Calculated properties

We ran DFT (r2SCAN) on indium gallium phosphide (InGa6P7) [I-4m2, no. 119] and found that its electron effective mass is 0.32 mₑ.
When BiGaTeO6 [P312, no. 149] is calculated with r²SCAN+D3(BJ), the frequency of the lowest Γ-point optical mode (negative values denote imaginary frequencies) is 106.3 1/cm, the relative permittivity ε_r (electronic contribution, averaged over directions) is 4.645, the directionally averaged long-wavelength refractive index is 2.155 and the birefringence Δn (n_e − n_o) is 0.011.
When palladium phosphide (Pd2P) [Fm-3m, no. 225] (lattice parameters set to Cu2P values) is calculated with DFT-LDA, the frequency of the lowest Γ-point optical mode (negative values denote imaginary frequencies) is 226.7 1/cm.
When francium gold sulfide (FrAu3S2) [C2/m, no. 12] is calculated with BEEF-vdW, the cell volume per atom is 35 A^3/atom.